DFT results

Sr4V3O10 (I4/mmm) / r2SCAN / volume: 12.1 A^3/atom
TlBa$_{2}$TaO$_{6}$ (Fm-3m) / G0W0 with spin-orbit coupling / theoretical band gap E$_{g}$: 4.36 eV
Na$_{3}$LuAt$_{6}$ (C2/m), wavelength: 193 / HSE06 with independent particles / HSE06 absorption coefficient at 193 nm: 78.13 per μm / ε$_{∞}$ (HSE06-IPA): 4.08 / Abbe number from the HSE06 band structure: 16.0
PbV$_{4}$O$_{12}$ (Pbcn) / HSE06 / theoretical E$_{g}$ (direct): 2.52 eV
C2ON2 (Pbcn) / r2SCAN / net spin moment: 0.00 μB/atom
Ga2Al3BiSb3As (P1), (02-1) surface / r2SCAN / surface energy: 0.60 J m⁻²
ZnGaAsS (Pmm2) / r2SCAN / incompressibility: 74 GPa
cobalt rhodite (Imma) / r2SCAN, with a whole hole / O K-edge XANES first-peak cross section (full core hole): 1.407 Mb / position of the first O K-edge XANES peak (full core hole): 531.5 eV / O K-edge E$_{0}$ (first inflection, FCH): 530.2 eV / energy of the strongest O K-edge peak (full core hole): 531.5 eV
BeGaAlTiO6 (Cm) / PBEsol / ρ: 4.49 g cm⁻³ / energy above the lowest-energy combination of other phases: 69 meV atom⁻¹
CaCo$_{2}$O$_{4}$ (Cmcm) / r2SCAN / heat of formation: -1.79 eV per atom
Cs$_{3}$AsTe$_{4}$ (Pnma) / r2SCAN+rVV10 / net spin moment: 0.00 μB/atom
Rb2UWSb2O12 (Pmc21) / r2SCAN / ρ: 5.81 g cm⁻³ / energy above the lowest-energy combination of other phases: 6 meV atom⁻¹ / cohesive energy E$_{c}$: 5.27 eV per atom